Computed values

Task: estimate the r2SCAN result for Ti2Te (I4/mmm, #139).
Answer: density of electronic states at εF 0.65 per eV per atom

Q: What does r2SCAN give for Zn2Au4Mg (I4/mmm, #139)?
A: The density of electronic states at εF is 0.26 per eV per atom.

Q: What does r2SCAN give for NiCaAs2 (P4/nmm, #129)?
A: The density of electronic states at εF is 0.52 per eV per atom.

Q: What does r2SCAN give for CuP2S6 (C2/c, #15)?
A: The density of electronic states at εF is 0.46 per eV per atom.

Q: What does r2SCAN give for Zn3Au4MgY2 (P-4m2, #115)?
A: The density of electronic states at εF is 0.45 per eV per atom.

Q: What does r2SCAN give for Sc3ZnGa3 (C2/m)?
A: The density of electronic states at εF is 0.48 per eV per atom.

Q: What does r2SCAN give for Mn2SiB2 (Cmmm, #65)?
A: The density of electronic states at εF is 0.17 per eV per atom.

Q: What does r2SCAN give for Eu3Pt2 (R-3)?
A: The density of electronic states at εF is 0.69 per eV per atom.